First-principles data

ordered Cd0.5Hg0.25Zn0.25Te (space group #115); r2SCAN meta-GGA (remark: doubtful: two programs disagree under PBEsol); κl,avg (300 K): 1.544 W/(m·K); κL,c(300 K): 1.146 W/(m·K); lattice thermal conductivity (κxx + κyy + κzz)/3 at 300 K with one isotope per element: 1.559 W/(m·K)
4H-silicon carbide; PET-MAD-S 1.6 (machine-learned potential); κl,avg (300 K): 396.6 W/(m·K); κph(300 K) perpendicular to the c axis: 424.8 W/(m·K); κL,c(300 K): 340.1 W/(m·K); lattice thermal conductivity (κxx + κyy + κzz)/3 at 300 K with one isotope per element: 435.6 W/(m·K) [observed: thermal conductivity 4.9 W/(cm K) (4H, very high purity, lightly n-type), thermal conductivity 471 W/(m K) (4H, single crystal, in the basal plane, 300 K, semi-insulating), thermal conductivity 345 W/(m K) (4H, single crystal, along c, 300 K, semi-insulating)]
NaBeP (space group P-6m2); r2SCAN meta-GGA (remark: doubtful: two programs disagree under PBEsol); κl,avg (300 K): 15.63 W/(m·K); κph(300 K) perpendicular to the c axis: 20.35 W/(m·K); κL,c(300 K): 6.202 W/(m·K); lattice thermal conductivity (κxx + κyy + κzz)/3 at 300 K with one isotope per element: 15.63 W/(m·K)
ZnF2 (zinc difluoride) (space group #166); PET-OMat-S+D3(BJ) (machine-learned potential); κl,avg (300 K): 4.423 W/(m·K); κph(300 K) perpendicular to the c axis: 5.805 W/(m·K); κL,c(300 K): 1.659 W/(m·K); lattice thermal conductivity (κxx + κyy + κzz)/3 at 300 K with one isotope per element: 4.457 W/(m·K)
MgO2 (magnesium peroxide) (space group #205); PET-OMat-S (machine-learned potential); κl,avg (300 K): 28.69 W/(m·K); lattice thermal conductivity (κxx + κyy + κzz)/3 at 300 K with one isotope per element: 29.98 W/(m·K)
Mg2BeHg3Te6 (space group #156); r2SCAN meta-GGA (remark: doubtful); κl,avg (300 K): 0.775 W/(m·K); κL,c(300 K): 0.467 W/(m·K); lattice thermal conductivity (κxx + κyy + κzz)/3 at 300 K with one isotope per element: 0.781 W/(m·K)
ordered Mg0.25Zn0.75S0.75Se0.25 (space group #160); PET-OMat-S+D3(BJ) (machine-learned potential); κl,avg (300 K): 14.28 W/(m·K); κph(300 K) perpendicular to the c axis: 14.00 W/(m·K); κL,c(300 K): 14.83 W/(m·K); lattice thermal conductivity (κxx + κyy + κzz)/3 at 300 K with one isotope per element: 14.86 W/(m·K)
ordered Cd0.5Hg0.5Te (space group #115); PET-OMat-S (machine-learned potential); κl,avg (300 K): 1.583 W/(m·K); κph(300 K) perpendicular to the c axis: 1.678 W/(m·K); κL,c(300 K): 1.392 W/(m·K); lattice thermal conductivity (κxx + κyy + κzz)/3 at 300 K with one isotope per element: 1.589 W/(m·K)
Al2SbAs (space group P-4m2), 2 + 2 superlattice; PET-OMat-S (machine-learned potential); κl,avg (300 K): 26.05 W/(m·K); κph(300 K) perpendicular to the c axis: 29.14 W/(m·K); κL,c(300 K): 19.89 W/(m·K); lattice thermal conductivity (κxx + κyy + κzz)/3 at 300 K with one isotope per element: 26.36 W/(m·K)
wurtzite BeSe (space group P63mc); DFT (PBEsol); κl,avg (300 K): 88.35 W/(m·K); κph(300 K) perpendicular to the c axis: 89.55 W/(m·K); κL,c(300 K): 85.94 W/(m·K); lattice thermal conductivity (κxx + κyy + κzz)/3 at 300 K with one isotope per element: 205.9 W/(m·K)
zinc-blende gallium antimonide; DFT (PBEsol); κl,avg (300 K): 32.04 W/(m·K); lattice thermal conductivity (κxx + κyy + κzz)/3 at 300 K with one isotope per element: 32.91 W/(m·K) [observed: thermal conductivity 0.35 W/(cm K) (cubic, 298 K)]
GeSi2 (space group #74), under uniaxial strain of -0.5% in the [010] direction; PET-OMat-S (machine-learned potential); κl,avg (300 K): 49.37 W/(m·K); lattice thermal conductivity (κxx + κyy + κzz)/3 at 300 K with one isotope per element: 55.17 W/(m·K)
AlN (aluminum nitride) (space group #216); PET-OMat-S (machine-learned potential); κl,avg (300 K): 278.2 W/(m·K); lattice thermal conductivity (κxx + κyy + κzz)/3 at 300 K with one isotope per element: 278.6 W/(m·K) [observed: AlN (P63mc): thermal conductivity 260 W/(m K) (substrate ceramic)]
Zn2SiO4 (zinc silicate) (space group #121), P = 3 GPa; PET-OMat-S+D3(BJ) (machine-learned potential); κl,avg (300 K): 16.87 W/(m·K); κph(300 K) perpendicular to the c axis: 15.11 W/(m·K); κL,c(300 K): 20.39 W/(m·K); lattice thermal conductivity (κxx + κyy + κzz)/3 at 300 K with one isotope per element: 17.56 W/(m·K)
2H delafossite cuprous aluminate, under biaxial strain of +1% in the (11-20) plane; PET-OMat-S (machine-learned potential); κl,avg (300 K): 39.65 W/(m·K); κph(300 K) perpendicular to the c axis: 38.03 W/(m·K); κL,c(300 K): 42.90 W/(m·K); lattice thermal conductivity (κxx + κyy + κzz)/3 at 300 K with one isotope per element: 40.11 W/(m·K) [observed: unstrained CuAlO2 (delafossite, R-3m): thermal conductivity 3.5 W/(m K) (298 K), thermal conductivity 3.5 W/(m K) (298 K, bulk material)]
Na8Se3S (space group Pm-3m); r2SCAN meta-GGA; κl,avg (300 K): 3.691 W/(m·K); lattice thermal conductivity (κxx + κyy + κzz)/3 at 300 K with one isotope per element: 3.725 W/(m·K)
Ga4P3Sb (space group I-42m); PET-OMat-S (machine-learned potential); κl,avg (300 K): 27.66 W/(m·K); κph(300 K) perpendicular to the c axis: 29.28 W/(m·K); κL,c(300 K): 24.43 W/(m·K); lattice thermal conductivity (κxx + κyy + κzz)/3 at 300 K with one isotope per element: 28.96 W/(m·K)
ordered CdS0.25Se0.75 (space group #115); PET-MAD-S 1.6 (machine-learned potential); κl,avg (300 K): 7.183 W/(m·K); κph(300 K) perpendicular to the c axis: 7.345 W/(m·K); κL,c(300 K): 6.859 W/(m·K); lattice thermal conductivity (κxx + κyy + κzz)/3 at 300 K with one isotope per element: 7.410 W/(m·K)
ordered Si0.5Sn0.5O2 (space group #65); PET-OMat-S (machine-learned potential); κl,avg (300 K): 23.53 W/(m·K); lattice thermal conductivity (κxx + κyy + κzz)/3 at 300 K with one isotope per element: 24.36 W/(m·K)
ordered Hg0.25Cd0.75Te (space group #38); PET-OMat-S (machine-learned potential); κl,avg (300 K): 1.851 W/(m·K); lattice thermal conductivity (κxx + κyy + κzz)/3 at 300 K with one isotope per element: 1.862 W/(m·K)
BeCu2SiS4 (space group #121); PET-OMAD-S (machine-learned potential); κl,avg (300 K): 10.31 W/(m·K); κph(300 K) perpendicular to the c axis: 11.10 W/(m·K); κL,c(300 K): 8.737 W/(m·K); lattice thermal conductivity (κxx + κyy + κzz)/3 at 300 K with one isotope per element: 10.44 W/(m·K)
ordered Hg0.5Zn0.5S0.5Se0.5 (space group #156), under biaxial strain of +3% in the (0001) plane; r2SCAN meta-GGA (remark: doubtful: two programs disagree under PBEsol); κl,avg (300 K): 1.031 W/(m·K); κph(300 K) perpendicular to the c axis: 1.119 W/(m·K); lattice thermal conductivity (κxx + κyy + κzz)/3 at 300 K with one isotope per element: 1.034 W/(m·K)
RbBiO2 (space group #15); r2SCAN meta-GGA (remark: doubtful); κl,avg (300 K): 1.913 W/(m·K); lattice thermal conductivity (κxx + κyy + κzz)/3 at 300 K with one isotope per element: 1.916 W/(m·K)
alpha-gallium(III) nitride; PET-MAD-S 1.6 (machine-learned potential); κl,avg (300 K): 226.1 W/(m·K); κph(300 K) perpendicular to the c axis: 222.6 W/(m·K); κL,c(300 K): 233.1 W/(m·K); lattice thermal conductivity (κxx + κyy + κzz)/3 at 300 K with one isotope per element: 304.0 W/(m·K) [observed: thermal conductivity 2 W/(cm K), or 200 W/(m K) (300 K), thermal conductivity 2 W/(cm K) (single crystal, 1e+18 carriers per cm³, in the basal plane, 298 K, n-type, laser flash), thermal conductivity 200 W/(m K) (along c)]
indium(III) antimonide-I; DFT (PBEsol); κl,avg (300 K): 14.00 W/(m·K); lattice thermal conductivity (κxx + κyy + κzz)/3 at 300 K with one isotope per element: 14.09 W/(m·K) [observed: thermal conductivity 0.16 W/(cm K), or 16 W/(m K) (300 K, lattice part, n-type)]
Mg5ZnO6 (space group #164), under biaxial strain of +0.75% in the (0001) plane; r2SCAN meta-GGA; κl,avg (300 K): 14.34 W/(m·K); κph(300 K) perpendicular to the c axis: 17.10 W/(m·K); κL,c(300 K): 8.817 W/(m·K); lattice thermal conductivity (κxx + κyy + κzz)/3 at 300 K with one isotope per element: 15.09 W/(m·K)
MgCdO2 (space group R3m), +2.4% biaxial strain in the (0001) plane; PET-OMat-S (machine-learned potential); κl,avg (300 K): 20.69 W/(m·K); κph(300 K) perpendicular to the c axis: 23.19 W/(m·K); κL,c(300 K): 15.69 W/(m·K); lattice thermal conductivity (κxx + κyy + κzz)/3 at 300 K with one isotope per element: 22.19 W/(m·K)
CuInS2 (copper indium sulfide) (space group #160); PET-OMat-S (machine-learned potential); κl,avg (300 K): 2.633 W/(m·K); κph(300 K) perpendicular to the c axis: 3.447 W/(m·K); κL,c(300 K): 1.005 W/(m·K); lattice thermal conductivity (κxx + κyy + κzz)/3 at 300 K with one isotope per element: 2.644 W/(m·K) [observed: CuInS2 (chalcopyrite, I-42d): thermal conductivity 3.7 W/(m K)]
monoclinic gallium(III) oxide; PET-OMAD-S (machine-learned potential); κl,avg (300 K): 14.94 W/(m·K); lattice thermal conductivity (κxx + κyy + κzz)/3 at 300 K with one isotope per element: 15.08 W/(m·K) [observed: thermal conductivity 21 W/(m K) (β)]
PbTiO3 (PTO) (space group #11); r2SCAN meta-GGA (remark: doubtful); κl,avg (300 K): 2.551 W/(m·K); lattice thermal conductivity (κxx + κyy + κzz)/3 at 300 K with one isotope per element: 2.555 W/(m·K) [observed: PbTiO3 (P4mm): thermal conductivity 2 W/(m K) (single crystal)]
ScNiAs (space group #216), under biaxial strain of -1% in the (001) plane; PET-OMat-S (machine-learned potential); κl,avg (300 K): 14.95 W/(m·K); κph(300 K) perpendicular to the c axis: 15.18 W/(m·K); κL,c(300 K): 14.50 W/(m·K); lattice thermal conductivity (κxx + κyy + κzz)/3 at 300 K with one isotope per element: 15.41 W/(m·K)
wurtzite ZnSe (space group P63mc); r2SCAN meta-GGA; κl,avg (300 K): 18.02 W/(m·K); κph(300 K) perpendicular to the c axis: 17.83 W/(m·K); κL,c(300 K): 18.41 W/(m·K); lattice thermal conductivity (κxx + κyy + κzz)/3 at 300 K with one isotope per element: 19.08 W/(m·K) [observed: ZnSe (F-43m): thermal conductivity 18 W/(m K) (polycrystal, CVD), thermal conductivity 0.19 W/(cm K) (300 K, lattice part), thermal conductivity 0.19 W/(cm K) (298 K)]